Calculated properties

Bi4Te4SO (P2/m) / SevenNet-l3i5+D3(BJ) (machine-learned potential) (remark: doubtful: the cell and its end members may not have kept one structure) / ΔH_mix relative to Bi2Te2S (R-3m) and Bi2Te2O (R-3m): 6.505 meV/atom